Computed values

With rev-vdW-DF2, we obtain for RuH$_2$(PF$_3$)$_4$ on PF$_3$/Ru(0001) at a precoverage of 1.9 PF$_3$/nm² (1.59 nm² cell) (remark: this method missed its lab check on clean surfaces; an adsorbed state may be short-lived; it may split as it lands) an adsorption energy (negative if bound) of -0.88 eV.
Calculations on H2 adsorbed on a free monolayer of WS2 (coverage 0.72 per nm², intact) with HSE06-D3//r2SCAN+rVV10 (remark: not checked against measurements) yield an adsorption energy (negative if bound) of -0.07 eV.
With rev-vdW-DF2, we obtain for cyclo[C(CH$_2$CH$_3$)CH$_2$CH$_2$CH$_2$CH](ads) on NiAl(100), Al-terminated (remark: this method missed its lab check) an adsorption energy (negative if bound) of -1.71 eV and a formation energy (against CH4(g) and H2(g)) of 4.17 eV.
Calculations on Cl adsorbed on the Co/Si-terminated (100) surface of CoSi with 5.1 preadsorbed I atoms per nm² (1.17 nm² cell) with RPBE//rev-vdW-DF2 (remark: the same calculation in rev-vdW-DF2 missed its lab check on clean surfaces; the layer rearranges into a higher form than its reference, and a lower one may exist; the search may have missed a lower arrangement of the layer) yield an adsorption energy (negative if bound) of -1.71 eV and a change in adsorption energy from the clean surface (positive if weaker) of 1.30 eV.
Calculations on N$_2$O adsorbed on the Mo(110) surface with 2.3 preadsorbed Cp ligands per nm² (1.75 nm² cell) with optB88-vdW//rev-vdW-DF2 (remark: the same calculation in rev-vdW-DF2 missed its lab check on clean surfaces; an adsorbed state may be short-lived; it may split as it lands) yield an adsorption energy (negative if bound) of -3.34 eV.
With optB88-vdW//rev-vdW-DF2, we obtain for Ir(MeCp)(cod) adsorbed on Ir(111) precovered with 5.6 CO per nm² (1.61 nm² cell, cod: 1,5-cyclooctadiene) (remark: the same calculation in rev-vdW-DF2 missed its lab check on clean surfaces) an adsorption energy (negative if bound) of -1.35 eV and a change in adsorption energy from the clean surface (positive if weaker) of 0.02 eV.
With rev-vdW-DF2, we obtain for CuI on Al-terminated theta-phase CuAl$_2$(001) with a preadsorbed CH$_3$ density of 6.8 × 10¹⁴ cm⁻² (1.46 nm² cell) (remark: this method missed its lab check on clean surfaces; the surface itself rearranges; the layer rearranges into a higher form than its reference, and a lower one may exist) an adsorption energy (negative if bound) of -2.86 eV and a change in adsorption energy from the clean surface (positive if weaker) of 0.33 eV.
With RPBE//rev-vdW-DF2, we obtain for atomic F adsorbed on Si-terminated IrSi(011) (axes b < a < c) precovered with 5.1 F per nm² (1.57 nm² cell) (remark: the same calculation in rev-vdW-DF2 missed its lab check on clean surfaces; the surface itself rearranges; the layer rearranges into a higher form than its reference, and a lower one may exist; an adsorbed state may be short-lived) an adsorption energy (negative if bound) of -3.57 eV and a change in adsorption energy from the clean surface (positive if weaker) of 1.53 eV.
Calculations on CH3 adsorbed on Ru/Si-terminated CsCl-type RuSi(110) precovered with 6.2 CO per nm² (0.97 nm² cell) with rev-vdW-DF2 (remark: this method missed its lab check on clean surfaces; the surface itself rearranges) yield an adsorption energy (negative if bound) of -2.06 eV and a change in adsorption energy from the clean surface (positive if weaker) of -0.22 eV.
Calculations on Ta(NMe2)5 adsorbed on amorphous HfO2 with 6.7 F per nm² (coverage 0.84 per nm², intact) with r2SCAN+rVV10 (remark: not checked against measurements; one small patch, and a learned potential made the glass; the surface is metastable, as it has a lower form; a bond of the surface opens) yield an adsorption energy (negative if bound) of -1.85 eV.
Calculations on AlI$_3$ on Al/Co-terminated CoAl(110) with 3.3 preadsorbed CH$_2$CHCH$_2$ per nm² (0.91 nm² cell) with r2SCAN+rVV10//rev-vdW-DF2 (remark: the same calculation in rev-vdW-DF2 missed its lab check on clean surfaces; the slab's lower magnetic state isn't used) yield an adsorption energy (negative if bound) of -2.52 eV.
Calculations on AlH3(N(CH3)3) adsorbed on Al-terminated Al3Ti(110) precovered with 3.6 CH3CH(CH3)O per nm² (1.4 nm² cell) with r2SCAN+rVV10//rev-vdW-DF2 (remark: the same calculation in rev-vdW-DF2 missed its lab check on clean surfaces; the layer rearranges into a higher form than its reference, and a lower one may exist) yield an adsorption energy (negative if bound) of -1.01 eV and a change in adsorption energy from the clean surface (positive if weaker) of 0.66 eV.